Calculated properties

As measured, Si (cubic, Fd-3m) has a transverse speed of sound of 5.344 km/s (0 K). As measured, Si (phase not stated) has a Debye temperature of 645 K (low-temperature value). With MACE-MPA-0 (machine-learned potential), we obtain for R8 Si (remark: doubtful: this method may have relaxed the cell to another structure than the given one) a transverse wave speed c<sub>T</sub> in a polycrystalline solid of 4.441 km/s and a Debye temperature Θ<sub>D</sub> from the average sound velocity of 552.9 K.

With PBE, we obtain for the scandium indium aluminum nitride Sc<sub>2</sub>In<sub>3</sub>Al<sub>3</sub>N<sub>8</sub> (Cmm2, No. 35) a transverse wave speed c<sub>T</sub> in a polycrystalline solid of 3.542 km/s and a Debye temperature Θ<sub>D</sub> from the average sound velocity of 496.0 K.

Calculations on SiGe (Imm2, No. 44) with r2SCAN yield a transverse wave speed c<sub>T</sub> in a polycrystalline solid of 4.022 km/s and a Debye temperature Θ<sub>D</sub> from the average sound velocity of 476.9 K.